[rev-vdW-DF2] α-cristobalite SiO2(101) with 4.9 single silanols per nm², band of the Si-O stretch of OH bonded to Si (mixed with the motion of the slab's own bonds; 2 modes per cell) at the reacting site before the step O-SiH2I* + H2O → O-SiH2(OH)* + HI (earlier: SiH2I2 binds at O-H and loses I as HI), 1.6 nm² cell (remark: such values missed their lab check in r2SCAN+rVV10): harmonic vibrational frequency (intensity-weighted average) = 921 cm^-1